Q: What does DFT-PBEsol give for Se at the As position (site 3 of 3) in Ga$_{5}$AlAs$_{3}$Sb$_{3}$ (Cm, No. 8) (site fraction 1/9)?
A: The ΔE$_{sub}$ is 0.24 eV.

Q: What does DFT (r2SCAN) give for Al at the Zn position (site 2 of 3) in Ca$_{2}$Pt$_{3}$PdZn$_{4}$ intermetallic (C222, No. 21) (site fraction 1/12)?
A: The ΔE$_{sub}$ is -0.81 eV.

Q: What does hybrid DFT (HSE06) give for As at the Ge position in calcium iridium indium germanide Ca$_{3}$IrIn$_{3}$Ge$_{2}$ (P31m, No. 157) (site fraction 1/6)?
A: The ΔE$_{sub}$ is -1.27 eV.

Q: What does DFT-PBEsol give for Ni at the Pt position in Ba$_{2}$PtZn$_{2}$ intermetallic (C2/m, No. 12) (site fraction 1/6)?
A: The ΔE$_{sub}$ is 1.66 eV.

Task: estimate the DFT-PBEsol result for Mo at the Si position in stannite Cu$_{2}$ZnSiTe$_{4}$ (I-42m, No. 121) (site fraction 1/5).
Answer: ΔE$_{sub}$ 1.66 eV

Task: estimate the rMS-RPBEl result for In at the Pd position in high-pressure cubic PdF$_{2}$ (site fraction 1/8) (remark: doubtful: it includes the strain energy of another functional's geometry).
Answer: ΔE$_{sub}$ -4.12 eV

Q: What does vdW-DF-cx give for Nb substituting for Si in Ba3SiO5 (I4/mcm) (1 in 4) (remark: doubtful: it includes the strain energy of another functional's geometry)?
A: The ΔE$_{sub}$ is 3.12 eV.

Q: What does r2SCAN+SOC give for Ag at the Tl position in Hf$_{2}$TlC MAX phase (site fraction 1/8)?
A: The ΔE$_{sub}$ is 1.05 eV.

Task: estimate the DFT-PBEsol result for As at the Zn position in zincite (ZnO) (site fraction 1/24).
Answer: ΔE$_{sub}$ 2.82 eV

Task: estimate the DFT (LDA) result for Li at the P position (site 4 of 5) in beryllium phosphide BeP$_{2}$ (C2/c, No. 15) (site fraction 1/32) (remark: doubtful: it includes the strain energy of another functional's geometry).
Answer: ΔE$_{sub}$ 1.90 eV

Q: What does DFT (r2SCAN) give for Fe at the Ga position in ordered In$_{0.6}$Ga$_{0.4}$As$_{0.6}$Sb$_{0.4}$ (F222, No. 22) (site fraction 1/6)?
A: The ΔE$_{sub}$ is 1.54 eV.

Task: estimate the TM result for Ga on a lattice site in Ni (Fm-3m, No. 225) (site fraction 1/27) (remark: doubtful: it includes the strain energy of another functional's geometry).
Answer: ΔE$_{sub}$ -1.19 eV

Q: What does hybrid DFT (HSE06) give for Ni at the Co position in tantalum cobalt germanide TaCoGe (F-43m, No. 216) (site fraction 1/8) (remark: doubtful: it includes the strain energy of another functional's geometry)?
A: The ΔE$_{sub}$ is 0.47 eV.

Q: What does DFT-PBEsol give for In at the Zn position (site 2 of 3) in Zn$_{2}$SiO$_{4}$-V (site fraction 1/8)?
A: The ΔE$_{sub}$ is 1.84 eV.

Task: estimate the DFT-PBEsol result for Ga at the B position in AgBC$_{4}$N$_{4}$ (P-43m, No. 215) (site fraction 1/4).
Answer: ΔE$_{sub}$ 1.33 eV

Q: What does PET-MAD-S 1.6 (machine-learned potential) give for Ti at the Pt position in platinum boride Pt$_{2}$B (P6$_{3}$/mmc, No. 194) (site fraction 1/16)?
A: The ΔE$_{sub}$ is -1.27 eV.